{"formula": "Ta2RuPd6", "sg": "C2/m", "xc": "r2SCAN", "Fermi-level density of states g(EF) in the presence of SOC [per eV per atom]": 0.71}